Calculated properties

bare Ir(111), surface Ir atom (bonded to 9 Ir, and to Zr of the adsorbate; level with the adsorbate-free surface's top heavy atom) beside intact adsorbed ZrCl4, coverage 0.98 per nm² / r²SCAN on r²SCAN+rVV10 geometries / ground-state Bader charge of Ir: -0.43 e / QTAIM charge of Ir in the presence of the core hole, including the hole's charge: -0.55 e